Computed values

When rhombohedral YScSe2 in R3m is calculated with HSE06 (remark: without LO-TO splitting), the highest zone-center phonon is 254 cm-1.
When rhombohedral SrCdO2 in R-3m is calculated with PBE0, the theoretical band gap is 3.8 eV.